Formula	Symmetry	System	Method	Work function φ [eV]
In4Pd2Y5	#55	(010)-oriented surface, terminated by Y over In and Y	r²SCAN	3.23
GaPdRuSc	#216	(100)-oriented surface, terminated by RuPd over ScGa	r²SCAN	4.11
Ni3Pd7	#12	(010)-oriented surface, terminated by Ni3Pd7 over Ni3Pd7	r²SCAN	4.84
BaPtSi	#198	(111)-oriented surface, terminated by Pt over 3 Si	r²SCAN	3.74
Mn2Al9	P21/c	(010) surface, ending in Al over Al and MnAl	r²SCAN	4.20
Al9Co2Eu	#191	(10-10)-oriented surface, terminated by EuAl over 2 Al	r²SCAN	3.87
CoFeIn2La6	#107	(001)-oriented surface, terminated by La4Co over Fe	r²SCAN	2.96
TiFeCoGa	F-43m	(111) surface, ending in Fe over Ga	r²SCAN	4.10
Al3Ba4Ge5	#187	(0001)-oriented surface, terminated by AlGe over Ba, AlGe and Ba	r²SCAN	4.56
half-Heusler AuErSn	-	(110)-oriented surface, terminated by AuErSn over AuErSn	r²SCAN	3.96
AlCV2	#160	(10-11)-oriented surface, terminated by V over Al	r²SCAN	3.89
La4Pd3Ga	Pmm2	(001) surface, ending in La over Ga	r²SCAN	2.70
cubic Laves phase Al2Sr	-	(100)-oriented surface, terminated by 2 Al over Sr	r²SCAN	3.51
BaCdSb2	#139	(105)-oriented surface, terminated by Sb over Cd	r²SCAN+rVV10	3.79
BiCaCu	#194	(10-12)-oriented surface, terminated by CuBi over 2 Ca	r²SCAN+rVV10	3.52
Er-124 (Ba2Cu4ErO8)	-	(110)-oriented surface, terminated by CuO over O	r²SCAN	4.66
CRu2Si2Y2	#12	(001)-oriented surface, terminated by Si over Ru	r²SCAN	4.74
La2NiCuGe4	Amm2	(001) surface, ending in half a plane of Ge over Ge and La	r²SCAN	5.07
TaGa3	I4/mmm	(001) surface, ending in TaGa over 2 Ga	r²SCAN	4.36
MgCu4In	F-43m	(111) surface, ending in 3 Cu over In	r²SCAN	4.43
MoSi2-type Ti2Zn	-	(101)-oriented surface, terminated by Ti over Zn	r²SCAN	3.43
In3Rh2Ti3	#189	(10-10)-oriented surface, terminated by TiIn over In	r²SCAN	4.13
YZn12	#139	(101)-oriented surface, terminated by Zn over 4 Zn	r²SCAN	4.43
Ge2MgTm2	#127	(100)-oriented surface, terminated by Mg over Ge	r²SCAN	3.93
Be12Nb	#139	(110)-oriented surface, terminated by 2 Be over 2 Be and 2 Be	r²SCAN	5.12
full-Heusler Pd2ScSn	-	(111)-oriented surface, terminated by Sc over Pd	r²SCAN	2.84
Nb7S12	#12	(001)-oriented surface, terminated by 3 S over 3 Nb	r²SCAN+rVV10	6.18
BaY4S6	Cmcm	(100) surface, ending in BaY4S6 over BaY4S6	r²SCAN	2.90
N7Zr8	#12	(110)-oriented surface, terminated by 2 Zr over 2 N, 2 Zr and 2 N	r²SCAN	3.37
C14 Laves phase ErOs2	-	(0001)-oriented surface, terminated by Os over Er	r²SCAN	3.18
CrMnS4Zn	#74	(001)-oriented surface, terminated by Zn over 2 S	r²SCAN	5.23
AlBiS2	#15	(20-1)-oriented surface, terminated by a half layer of Bi over S	r²SCAN	4.58